Simulation summary

Compound  Symmetry  Case  Theory  Remark  Result
ordered Mg0.2Zn0.8S  P3m1  Zn-on-Mg antisite, 1a site, fractional coordinates 0, 0, 0.2, growth limit where the defect forms most readily  r²SCAN with HSE06 band edges  Its formation energy is below zero at every Fermi level, so either the crystal takes up this defect in bulk, or a competing phase that would limit it isn't listed  formation energy in the 0 charge state with the Fermi level at the valence band maximum -0.11 eV
BaSrMgSi2O7  P21  substitutional Al on the Si site, site 2a: 0.46 0.2 0.88  HSE  -  trap level E_t − E_v (0/-) 1.12 eV; trap depth E_c − E_t (0/-) 5.17 eV
(001) Mn2RuSn surface  I-4m2  outermost layer a half-occupied layer of MnSn, subsurface MnRu  r²SCAN  -  out-of-plane displacement of outer tin atoms (positive away from the slab centre) 0.00 Å; out-of-plane displacement of outer manganese atoms (positive away from the slab centre) -0.36 Å
Ca2SnO4  Imma  O-site vacancy, 8h site at (0, 0.04, 0.25), under the most favorable growth conditions for the defect  r²SCAN with HSE06 band edges  further charges may be stable  formation energy in the +2 charge state with the Fermi level at the valence band maximum -2.90 eV; formation energy in the +1 charge state with the Fermi level at the valence band maximum -0.61 eV; formation energy in the 0 charge state with the Fermi level at the valence band maximum 1.96 eV